Computed values

zinc oxide (ZnO), zinc–oxygen divacancy (Vac<sub>Zn</sub>–Vac<sub>O</sub>), charge +2, spin 1, about Cs symmetry, nucleus: Zn with 4 O at 1.94 to 2.01 Å, 2.01 Å from the atom with the most spin, mean of 2 alike, the lower in isotropic coupling's size of 2 such / DD-PBE0 on HSE06 geometries / C<sub>Q</sub>(⁶⁷Zn): 17.1 MHz / spin-up minus spin-down electron count in the atom's Voronoi cell: 0.006 electrons
IGZO (InGaZnO<sub>4</sub>) (P2/m), hydrogen–fluorine complex (H<sub>i</sub>–F<sub>i</sub>), Ga and Zn ordered in rows, charge +1, spin 1/2, about C1 symmetry, nucleus: Zn with 4 O at 1.96 to 2.02 Å, 2.02 Å from the atom with the most spin / HSE06 hybrid DFT (remark: a lower, rearranged state exists) / C<sub>Q</sub>(⁶⁷Zn): 13.7 MHz / η<sub>EFG</sub>: 0.49 / spin-up minus spin-down electron count in the atom's Voronoi cell: 0.002 electrons / l = 0 projected spin population in the atom's PAW sphere: -0.003 electrons / atomic p spin population ρ<sub>p</sub> (PAW sphere): -0.003 electrons / N<sub>d</sub>↑ − N<sub>d</sub>↓ in the atom's PAW sphere: 0.008 electrons